formula  symmetry  system  method  remark  result
Ca-Mn-Sn compound CaMnSn  P4/nmm  (100) slab, film thickness 11.1 Å  DFT (PBEsol)  not the ground state  average nearest-neighbor distance ⟨dNN⟩ 2.809 Å; vertical distance between the film's topmost and bottommost nuclei 9.017 Å; minimum distance between any two atoms 2.634 Å
t-Te  -  (10-11) slab, film thickness 8.4 Å  DFT (PBE)  -  average nearest-neighbor distance ⟨dNN⟩ 2.745 Å; vertical distance between the film's topmost and bottommost nuclei 9.316 Å; minimum distance between any two atoms 2.660 Å
GaAl2  C2/m  (001) surface, 4.7 Å film  DFT (PBE)  -  average nearest-neighbor distance ⟨dNN⟩ 2.867 Å; vertical distance between the film's topmost and bottommost nuclei 2.680 Å; minimum distance between any two atoms 2.836 Å
Sc-Ta-Pt compound ScTaPt2  Amm2  (010) slab, film thickness 7.3 Å  DFT (PBEsol)  -  average nearest-neighbor distance ⟨dNN⟩ 2.646 Å; vertical distance between the film's topmost and bottommost nuclei 6.195 Å; minimum distance between any two atoms 2.568 Å
VMoO2 (vanadium molybdenum oxide)  P-3m1  (10-10) slab, film thickness 7.1 Å  DFT (PBE)  doubtful: the cells may differ in a second way, such as a distortion that only some of them made, so their differences needn't come from the stated change  average nearest-neighbor distance ⟨dNN⟩ 2.034 Å; vertical distance between the film's topmost and bottommost nuclei 6.586 Å; minimum distance between any two atoms 1.894 Å
Co-Cu-Al compound CoCuAl2  Pmn21  (100) slab, film thickness 4.1 Å  DFT (PBEsol)  -  average nearest-neighbor distance ⟨dNN⟩ 2.387 Å; vertical distance between the film's topmost and bottommost nuclei 2.508 Å; minimum distance between any two atoms 2.365 Å
BaNa2S2 (barium sodium sulfide)  P-3m1  (11-20) slab, film thickness 9.1 Å  DFT (r2SCAN)  -  average nearest-neighbor distance ⟨dNN⟩ 2.804 Å; vertical distance between the film's topmost and bottommost nuclei 6.696 Å; minimum distance between any two atoms 2.709 Å
anatase-type SnO2  I41/amd  (100) surface, 6.0 Å film  DFT (LDA)  -  average nearest-neighbor distance ⟨dNN⟩ 1.997 Å; vertical distance between the film's topmost and bottommost nuclei 4.696 Å; minimum distance between any two atoms 1.936 Å
BiSbSeTe2  R3m  atomically thin sheet, N = 2 layers  PBE+D3(BJ)  -  average nearest-neighbor distance ⟨dNN⟩ 3.014 Å; z_max − z_min of the atomic positions 17.05 Å; average interlayer spacing 9.897 Å
Fe-Co-Mn-Ni compound FeCoMnNi  P4mm  (110) slab, film thickness 4.1 Å  DFT (PBE)  -  average nearest-neighbor distance ⟨dNN⟩ 2.372 Å; vertical distance between the film's topmost and bottommost nuclei 2.185 Å; minimum distance between any two atoms 2.320 Å
NaMnSb (sodium manganese antimonide)  P4/nmm  (100) slab, film thickness 6.5 Å  DFT (PBEsol)  not the ground state  average nearest-neighbor distance ⟨dNN⟩ 2.721 Å; vertical distance between the film's topmost and bottommost nuclei 4.411 Å; minimum distance between any two atoms 2.559 Å
TiO2 (titanium oxide)  -  (001)-oriented film, roughly 9 Å in thickness, outermost O sites occupied by S  DFT (PBEsol)  -  average nearest-neighbor distance ⟨dNN⟩ 1.895 Å; z_max − z_min of the atomic positions 9.219 Å; dNN between a substituted site and the rest of the film 2.283 Å
MgCdS2 (magnesium cadmium sulfide)  P3m1  (11-20) slab, film thickness 8.2 Å  DFT (r2SCAN)  -  average nearest-neighbor distance ⟨dNN⟩ 2.420 Å; vertical distance between the film's topmost and bottommost nuclei 6.625 Å; minimum distance between any two atoms 2.367 Å
orthorhombic Ni2Si  -  (010) slab, film thickness 7.4 Å  DFT (PBEsol)  -  average nearest-neighbor distance ⟨dNN⟩ 2.283 Å; vertical distance between the film's topmost and bottommost nuclei 5.678 Å; minimum distance between any two atoms 2.251 Å
Ba3SrBi2  Immm  (100) surface, 5.3 Å film  DFT (PBE)  -  average nearest-neighbor distance ⟨dNN⟩ 3.491 Å; vertical distance between the film's topmost and bottommost nuclei 4.391 Å; minimum distance between any two atoms 3.443 Å
WSSe  P-3m1  atomically thin sheet, N = 2 layers  PBE+D3(BJ)  -  average nearest-neighbor distance ⟨dNN⟩ 2.453 Å; z_max − z_min of the atomic positions 9.450 Å; average interlayer spacing 6.129 Å